* Mo(110) slab with a p(2×1) array of O adatoms in threefold-coordinated hollows (½ monolayer), O atom (in C4H10AlO; bonded to C and Al, and to Mo of the surface) of reacted AlMe2(OiPr) (split into C4H10AlO (on Mo and O) and CH3 (on Mo)), coverage 0.89 per nm²: RPBE ΔSCF on r2SCAN+rVV10 geometries (remark: its lab check passed, but had no case like this; other products may be lower) core-level O 1s binding energy (from the Fermi level, calibrated to one measured line) 531.67 eV